{"compound": "one niobium atom on free-standing monolayer 1H-MoTe2 with oxygen in place of one tellurium of the upper face", "system": "at its deepest site", "method": "r2SCAN+rVV10", "nearest-neighbor Nb–Te distance [Å]": 2.72}